First-principles data

formula; symmetry; theory; result
C12H22CdCl2N4S2; P-1; r²SCAN+rVV10; "elastic constant (C24) 7.7 GPa; elastic constant (C25) -2.0 GPa; elastic constant (C26) -2.1 GPa; elastic constant (C34) 5.0 GPa; elastic constant (C35) -3.5 GPa; elastic constant (C36) -1.2 GPa"
CaSnZn; P63/mmc, No. 194; r²SCAN; "elastic constant (C11) 133 GPa; elastic constant (C12) 35.5 GPa; elastic constant (C13) 20.3 GPa; elastic constant (C33) 51.0 GPa; elastic constant (C44) 30.9 GPa"
Ge3RhY3; C2/m, No. 12; r²SCAN; "elastic constant (C11) 165 GPa; elastic constant (C12) 60.3 GPa; elastic constant (C13) 42.0 GPa; elastic constant (C22) 176 GPa; elastic constant (C23) 70.8 GPa; elastic constant (C33) 172 GPa"
Ag2BaS3SeSn; P1, No. 1; r²SCAN+rVV10; "elastic constant (C45) 0.3 GPa; elastic constant (C46) -2.0 GPa; elastic constant (C56) 4.1 GPa"
CaFeLaO6Ti; Pc, No. 7; r²SCAN+U; "elastic constant (C44) 109 GPa; elastic constant (C55) 101 GPa; elastic constant (C66) 85.5 GPa; elastic constant (C15) -1.1 GPa; elastic constant (C25) 1.1 GPa; elastic constant (C35) -0.9 GPa"
As2P3SbY6; C2/m, No. 12; r²SCAN; elastic constant (C46) -8.7 GPa
Cl4F2Rb2Ru; C2/m, No. 12; r²SCAN+rVV10; "elastic constant (C11) 25.2 GPa; elastic constant (C12) 10.0 GPa; elastic constant (C13) 12.1 GPa; elastic constant (C22) 27.1 GPa; elastic constant (C23) 12.8 GPa; elastic constant (C33) 26.4 GPa"
Cu2Se3SnTeZn; Cm, No. 8; r²SCAN+rVV10; elastic constant (C46) -0.2 GPa